Simulation summary

the Sc adatom on Al-terminated CsCl-type ScAl(100), ideal cut, lowest-energy termination by RPBE (remark: the same calculation in r2SCAN missed its lab check on pure metals' adatoms; its lowest form is Sc on Al's site plus Al adatom; uses lower magnetic states in which it wasn't relaxed) -> Em 0.74 eV, Ea of diffusion, formation energy included, stoichiometric crystal at 300 °C 1.28 eV, saddle-point energy relative to the unreconstructed defect 0.68 eV
polar o-ZrO2 with 3.12% of the cations replaced by Sn, fully relaxed Zr31SnO64 supercell, one special quasi-random structure by r2SCAN+rVV10 -> effective coordination number around Sn 6.5, average first-shell bond length of Sn 2.116 Å, effective coordination number around Zr 6.7, average first-shell bond length of Zr 2.146 Å, effective coordination number around O 3.4, average first-shell bond length of O 2.144 Å
SiOCH model surface of methylated a-SiO2 (2.8 Si-CH3/nm², 1.4 OH/nm²), reaction [C4H7O2]* + Ru(tmm)(CO)3 → [C4H7O2]Ru(tmm)(CO)2* + CO (Ru(tmm)(CO)3 = tricarbonyl(trimethylenemethane)ruthenium) at a full inhibitor layer of butanoic acid (bound by nPrCOOH + OH* → C4H7O2* + H2O; 0.7 per nm²), 1.45 nm² surface unit cell by r2SCAN+rVV10 (remark: not checked against measurements; an unconfirmed saddle; one patch of a glass that a learned potential made; the slab may have a lower form) -> ΔETS (vs. separated reactants) 1.42 eV, energy barrier with respect to the adsorbed state 1.99 eV
bond scission of adsorbed CHCHCHCHCH that gives CHCHCH* and C2H2* on the Si-terminated (111) surface of CoSi2 by RPBE//rev-vdW-DF2 (remark: not checked against measurements) -> reaction energy with each species adsorbed separately -0.15 eV
hexagonal La2O3 in P-3m1, vacancy of O, charge +1, spin 1/2, on the O site with 6 La at a mean 2.73 Å, about D3d symmetry, nucleus: La with 6 O at 2.30 to 2.72 Å, with the most spin, mean of 6 alike by r2SCAN on HSE06 geometries -> spin density integrated over the atom's Voronoi cell 0.121 electrons
diamond cubic Si in Fd-3m, interstitial F next to interstitial O, charge -1, Cs symmetry by RPBE at r2SCAN's lattice -> ⟨d(O–Si)⟩ (defect O, 2 neighbors, 64-site cell, 1 k-point) 1.665 Å, length of the F–Si bond at the defect center in a supercell of 64 lattice sites with single-k-point sampling 1.933 Å
solid Ni(tmeda)(acac)2, molecular crystal, space group Pc, 2 formula units per primitive cell by rev-vdW-DF2 (remark: this method missed its lab check on differences between like compounds; this functional's sublimation energies depend on the pseudopotentials) -> electronic sublimation energy (no vibrational corrections) 121.3 kJ mol⁻¹, ΔH_subl at 298 K (est., static energy less 2RT) 116.4 kJ mol⁻¹, energy required to separate the crystal into isolated molecules frozen at their crystal geometry 129.1 kJ mol⁻¹, negative of the intramolecular strain energy in the crystal -7.7 kJ mol⁻¹
Mo(CH2CHCH2)Cp(CO)2 adsorbed on Mo(110) precovered with 1.1 (Cp) per nm², 1.75 nm² surface supercell by rev-vdW-DF2 (remark: it may split as it lands) -> nearest-neighbour distance from adsorbate Mo to surface Mo 2.63 Å, minimum bond length from adsorbed-species carbon to surface molybdenum 2.09 Å, minimum bond length from adsorbed-species hydrogen to surface molybdenum 2.07 Å, minimum bond length from adsorbed-species oxygen to surface molybdenum 2.08 Å, C-H bond length of the adsorbed species 1.16 Å, longest molybdenum-carbon bond length in the adsorbate 2.62 Å
cubic AlAs in F-43m, coherent twin interface on the (111) plane, rotation-type twin by HSE06 on r2SCAN geometries -> electron potential-energy step across the fault, towards the cation face 0.026 eV
monoclinic ZnGaInO4 in P2/m, In vacancy, cation-ordered structure, lowest-energy configuration for each charge state by DD-r2SCAN (remark: the supercell may bias an open shell's anisotropy; not checked against measurements) -> linear strain dependence of the formation energy under in-plane biaxial tension on (001), defect charge -2, Fermi level pinned at the valence band edge -29 meV/%, slope of defect formation energy vs. tensile strain, uniaxial stress along [100], charge -2, Fermi level at the valence band edge 14 meV/%
HF pathway for Si–N cleavage of the SiO_xN_y model cluster Si(OSiH3)3-NHSiH3 in water, 3 additional explicit waters, etchant concentration 1 mol/L, associative mechanism, alternative to the lowest-energy path located by LC-ωPBE-D3(BJ)/SMD//B3LYP-D4 (remark: this method missed its lab check; ωB97M-V's Si-N barriers are far below those from measured etch rates) -> Gibbs energy of activation at 25 °C taken as the largest increase from the reactants or any preceding minimum 64.0 kJ mol⁻¹
orthorhombic Ni3Nb in Pmmn, r2SCAN-relaxed structure, a < c < b by r2SCAN + Boltzmann transport with a constant mean free path (remark: this method missed its lab check; a component's sign depends on the scattering that is assumed; so anisotropic that a polycrystal's value can lie far from the mean) -> initial slope dρ_H/dB of the ordinary Hall resistivity for B ∥ a at 295 K (negative if electron-like) 2.17 ×10⁻¹⁰ m³/C, low-field Hall coefficient R0 for H ∥ b at T = 295 K 3.72 ×10⁻¹⁰ m³/C, initial slope dρ_H/dB of the ordinary Hall resistivity at 295 K for B ∥ c (negative if electron-like) -0.316 ×10⁻¹⁰ m³/C, orientationally averaged weak-field ordinary Hall coefficient at 295 K 1.86 ×10⁻¹⁰ m³/C